DFT results

crystal & space group & case & method & remark & result \\
\hline
Ni$_3$Si & Pm-3m, #221 & Co impurity, rich limits from the elemental reference phases or the onset of spontaneous vacancy formation, neglecting secondary compound phases & DFT-r2SCAN & this method missed its lab check; this route is in doubt & activation energy for Ni-vacancy-mediated diffusion at equilibrium under Ni-rich conditions, referenced to the most stable site 2.69 eV; equilibrium activation energy for diffusion by the Ni vacancy mechanism, relative to its most stable site (Si-rich limit) 2.11 eV \\
bilayer of MoSSe (Se-Mo-S from the bottom) on MoSSe (S-Mo-Se from the bottom) sliding from AbA BcB to AbA CaC stacking & - & biaxial strain ε = +4%, site order: bottom to top, uppercase = anion & r2SCAN+rVV10 & not checked against measurements & a (fixed at the monolayer value for the given strain) 3.365 Å; magnitude of the electrostatic potential step across a lone MoSSe layer on this lattice 0.704 V; Δ(V$_{vac}$,top − V$_{vac}$,bottom) 99.5 mV; switchable 2D sheet polarization (half the size of the change in dipole per area normal to the plane) 0.440 pC/m; interlayer binding energy E$_b$ 20.29 meV/Å^2; E$_{barrier}$ for interlayer sliding 16.09 meV per unit cell \\
amorphous 1:3:2 indium-gallium-zinc oxide & - & metal with a share of the trapped electrons at interstitial H (charge -1; with two electrons trapped on metals) & LAK on r2SCAN geometries & such values missed their lab check, which had only other elements; a learned potential made the glass; some sites may ionize in a larger cell; some sites include a lasting rearrangement of the glass; most sites are probably less stable than at charge +1 & mean absolute nuclear quadrupole coupling constant C_Q of indium-115 across 27 sites where that atom is indium 323 MHz; smallest absolute ¹¹⁵In quadrupole coupling constant C_Q among 27 sites where the atom is In 127 MHz; upper end of the range of ¹¹⁵In C_Q magnitudes at 27 indium sites 517 MHz; 1σ dispersion in the magnitude of C_Q (e²qQ/h) for ¹¹⁵In over 27 indium sites 102 MHz; mean absolute nuclear quadrupole coupling constant C_Q of indium-115 across the 7 sites with 3 bonded oxygen neighbours 321 MHz; mean absolute nuclear quadrupole coupling constant C_Q of indium-115 across the 13 sites with 4 bonded oxygen neighbours 316 MHz \\
diffusion of the interstitial C along the coincidence interface of tetragonal MoSi2(110) with two sheets of graphene & - & 4:13 interface supercell, layers twisted by 13.9°, graphene lattice strained 2.1% and 1.8% & RPBE+D4 & the same calculation in r2SCAN missed its lab check; an idealized interface; its electronic state is unsure; its dispersion energy is unsure & defect segregation energy, E$_{seg}$, from the MoSi$_2$ bulk to the boundary (negative for attraction) -3.61 eV \\
monoclinic ZrO$_2$ & - & Sr$_\text{Zr}$–Va$_\text{O}$ pair, charge -1, spin 1/2, on the O site with 3 Zr at a mean 2.09 Å, about C1 symmetry, nucleus: O with 4 Zr at 2.17 to 2.30 Å, 2.18 Å from the atom with the most spin & DFT-HSE06 & - & p-orbital spin population in the atom's PAW sphere 0.009 electrons \\
precursor complex for gas-phase oxidative addition, Ir(Me-amd)(CO)$_2$ + HI → IrH(Me-amd)I(CO)$_2$ & - & singlet; Me-amd: N,N'-dimethylacetamidinate & ωB97X-D3(BJ) & - & I-H internuclear distance for the bond broken in going from reactants to products 1.75 Å; Mayer bond index of the I-H bond that the reaction cleaves 0.68; d(Ir–I) for the bond formed by the reaction 3.56 Å; Mayer bond order of the new Ir–I bond made by the reaction 0.18; d(Ir–H) for the bond formed by the reaction 1.86 Å; Mayer bond order of the new Ir–H bond made by the reaction 0.33 \\
wurtzite BeO & P6$_3$mc, #186 & point defect W$_\text{Be}$ & DD-RSH-CAM & spin-orbit coupling matters here, and is left out; less sure for a partly filled d or f shell; the host's gap may be too wide & (+3/+4) defect level above the top of the valence band 2.16 eV; (+3/+4) defect level below the bottom of the conduction band 9.50 eV; (+2/+3) defect level above the top of the valence band 3.28 eV; (+2/+3) defect level below the bottom of the conduction band 8.38 eV; (+1/+2) defect level above the top of the valence band 5.95 eV; (+1/+2) defect level below the bottom of the conduction band 5.72 eV \\
H$_2$* → 2 H* on O-precovered Ir(211) (9.1 O/nm²) & - & periodic surface cell of 1.09 square nanometres & rev-vdW-DF2 & the layer has a lower arrangement that the search missed; the search may have missed a lower arrangement of the layer; the saddle is mainly another motion than the bond's breaking & breaking H–H bond length in the transition state 0.77 Å; abs(ν$_{imag}$) at the TS, rigid slab 187 cm-1; q$_{Bader}$(ads) at the TS 0.04 e; zero-point energy correction to the forward activation energy 0.00 eV \\